Calculated properties

Calculations on ordered PtCoSi0.5Ge1.5 (Pm) with DFT-PBEsol yield an a-axis lattice constant of 5.331 Å, a b of 3.513 Å, a lattice parameter c of 6.013 Å, a ρ_calc of 11.12 g/cm3, a mean distance to the closest neighbouring atom of 2.345 Å and a lattice angle β of the conventional cell of 90.54 °.
With DFT (LDA), we obtain for HfZr6CN6 (Cm) (-1.5% biaxial strain in the (100) plane) an a-axis lattice constant of 10.26 Å, a b of 4.465 Å, a lattice parameter c of 7.072 Å, a ρ_calc of 8.521 g/cm3, a mean distance to the closest neighbouring atom of 2.229 Å and a minimum first-shell distance around Hf of 2.211 Å.
Calculations on Ru2CoNiSi8 (C2/m) with DFT-PBE yield an a-axis lattice constant of 14.07 Å, a b of 3.845 Å, a lattice parameter c of 6.358 Å, a ρ_calc of 5.348 g/cm3, a mean distance to the closest neighbouring atom of 2.335 Å and a lattice angle β of the conventional cell of 100.7 °.
With rev-vdW-DF2, we obtain for ordered W0.5Mo0.5Te2 (P-3m1) an a-axis lattice constant of 3.535 Å, a lattice parameter c of 28.18 Å, a ρ_calc of 8.608 g/cm3, a mean distance to the closest neighbouring atom of 2.734 Å, a minimum first-shell distance around Te of 2.731 Å and a longest center-to-vertex distance in the Te coordination polyhedron of 2.737 Å.
Calculations on La5N4Sb (C2/m) with DFT-PBEsol yield an a-axis lattice constant of 12.30 Å, a b of 3.680 Å, a lattice parameter c of 10.88 Å, a ρ_calc of 6.600 g/cm3, a mean distance to the closest neighbouring atom of 2.543 Å and a lattice angle β of the conventional cell of 117.0 °.
Calculations on Ge2As2Te5 (P-3m1) (+2% uniaxial strain along [11-20]) with rev-vdW-DF2 yield an a-axis lattice constant of 4.160 Å, a lattice parameter c of 16.50 Å, a ρ_calc of 6.196 g/cm3, a mean distance to the closest neighbouring atom of 2.915 Å, a minimum first-shell distance around Ge of 2.958 Å and a longest center-to-vertex distance in the Ge coordination polyhedron of 2.997 Å. Experiment gives unstrained Ge2As2Te5 (trigonal, P-3m1) a = 4.084, c = 17.01 Å and a density of 6.3 g/cm³ (X-ray density).
Calculations on ordered Zr0.75Ti0.25O2 (I-42m) (+1.5% equibiaxial strain in (001)) with DFT-PBE yield an a-axis lattice constant of 5.146 Å, a lattice parameter c of 10.46 Å, a ρ_calc of 5.388 g/cm3, a mean distance to the closest neighbouring atom of 2.004 Å, a minimum first-shell distance around Ti of 1.868 Å and a longest center-to-vertex distance in the Ti coordination polyhedron of 1.868 Å.
With DFT-PBEsol, we obtain for Sn3SiGe5C9 (P31m) (-2% biaxial strain in the (0001) plane) an a-axis lattice constant of 5.642 Å, a lattice parameter c of 8.227 Å, a ρ_calc of 6.264 g/cm3, a mean distance to the closest neighbouring atom of 1.963 Å, a minimum first-shell distance around Ge of 1.933 Å and a longest center-to-vertex distance in the Ge coordination polyhedron of 2.015 Å.